tetragonal Hf₂ZrCN₂ [I4mm] / GGA-PBEsol / energy of formation -1.70 eV/atom
orthorhombic ordered W₀.₂₅Mo₀.₇₅S₂ [Pmm2], Sb on the Mo site (SbMo) (site 3 of 3), 1 in 6 / PET-OMat-S (machine-learned potential) (remark: doubtful: it includes the strain energy of another functional's geometry) / substitution energy 5.51 eV